Interstitial Ir (Ir_i) diffusion in Nb4N3 in No. 139 was studied in optB86b-vdW on r2SCAN geometries (remark: not checked against measurements), where its migration barrier (within the (001) plane) equals 3.34 eV, its upper bound on the migration barrier (in all three dimensions) equals 4.13 eV and its solution energy at the highest saddle (against bulk Ir) equals 7.81 eV.
diffusion of the pair of substitutional Sb and a vacancy on Si sites along the coincidence interface of tetragonal MoSi2(110) with Si-terminated 3C-SiC(111) (lattices matched 4:9 by surface cells, in-plane rotation 0.1°, SiC lattice strained to fit by -2% and -2.3%) was studied in DFT-r2SCAN (remark: this method missed its lab check; an idealized interface), where its migration barrier (along [-111]) equals 2.04 eV, its migration barrier (in the plane, perpendicular to [-111]) equals 2.04 eV, its migration barrier in the easiest direction minus the bulk's equals 1.07 eV and its migration barrier in the easiest direction minus the bulk's, plus the segregation energy equals -0.15 eV.
Interstitial Au (Au_i) diffusion in RuSi in No. 221 was studied in RPBE on r2SCAN geometries (remark: not checked against measurements; sensitive to the numerical settings), where its migration barrier (in all three dimensions) equals 1.11 eV and its solution energy at the highest saddle (against bulk Au) equals 8.95 eV.
Within DFT-r2SCAN, Ga diffusion via vacancies in Ti2CN in No. 141 (ordered alloy, substitutional on the Ti site, paired with a Ti vacancy) (remark: not checked against measurements; activation energies built on it missed their lab check) is found to have a migration barrier (in all three dimensions) of 4.10 eV and a top of the highest hop in which the guest moves (above the lowest guest-vacancy pair) of 1.35 eV.
Ta migration by the interstitial mechanism in NiSi2 in Fm-3m was studied in RPBE on r2SCAN geometries (remark: not checked against measurements; a lower path may be missing), where its migration barrier (in all three dimensions) equals 4.68 eV and its solution energy at the highest saddle (against bulk Ta) equals 5.06 eV.
Within DFT-r2SCAN, interstitial As (As_i) diffusion in cubic BN (path: the lowest for long-range travel, charge -1) (remark: not checked against measurements) is found to have a migration barrier of 6.71 eV.
Within PBEsol on r2SCAN geometries, interstitial Pt (Pt_i) diffusion in MoC in No. 187 (remark: not checked against measurements) is found to have a migration barrier (within the (001) plane) of 1.77 eV, a migration barrier (in all three dimensions) of 3.45 eV, a solution energy at the highest saddle (against bulk Pt) of 11.50 eV, an energy of the true interstitial above the lowest form, where it takes a host atom's site of 1.41 eV and a migration barrier as a true interstitial, never resting on a host atom's site of 2.36 eV.
Within RPBE, diffusion of the pair of substitutional P and a vacancy on Al sites along the coincidence interface of Al3Sc(111) with O-terminated α-quartz SiO2(0001) (lattices matched 3:4 by surface cells, in-plane rotation 30°, SiO2 lattice strained to fit by 1.7% and 1.7%) (remark: the same calculation in r2SCAN missed its lab check; an idealized interface; a lower structure may exist) is found to have a migration barrier (along [10-1]) of 2.73 eV, a migration barrier (along [-12-1]) of 2.73 eV, a migration barrier in the easiest direction minus the bulk's of 1.65 eV and a migration barrier in the easiest direction minus the bulk's, plus the segregation energy of -1.31 eV.
Interstitial W (W_i) diffusion in TaB2 in No. 191 was studied in PBEsol on r2SCAN geometries (remark: not checked against measurements), where its migration barrier (within the (001) plane) equals 2.04 eV, its upper bound on the migration barrier (in all three dimensions) equals 3.31 eV, its solution energy at the highest saddle (against bulk W) equals 12.46 eV, its energy of the true interstitial above the lowest form, where it takes a host atom's site equals 0.71 eV and its migration barrier as a true interstitial, never resting on a host atom's site equals 2.45 eV.
Within RPBE, diffusion of the interstitial C along the coincidence interface of tetragonal MoSi2(110) with N-terminated wurtzite AlN(000-1) (lattices matched 4:9 by surface cells, in-plane rotation 0.1°, AlN lattice strained to fit by -2.8% and -3.1%) (remark: the same calculation in r2SCAN missed its lab check; an idealized interface) is found to have a migration barrier (along [-111]) of 1.04 eV, a migration barrier (in the plane, perpendicular to [-111]) of 1.04 eV, a migration barrier in the easiest direction minus the bulk's of 0.68 eV and a migration barrier in the easiest direction minus the bulk's, plus the segregation energy of -2.47 eV.
diffusion of the interstitial O in bulk tetragonal MoSi2 was studied in DFT-r2SCAN (remark: this method missed its lab check), where its migration barrier equals 0.86 eV.
Interstitial Ge (Ge_i) diffusion in ZrSi2 in No. 63 (c < a < b setting) was studied in PBEsol on r2SCAN geometries (remark: not checked against measurements), where its migration barrier (along [001]) equals 1.30 eV, its migration barrier (within the (010) plane) equals 1.48 eV, its upper bound on the migration barrier (in all three dimensions) equals 4.14 eV and its solution energy at the highest saddle (against bulk Ge) equals 4.43 eV.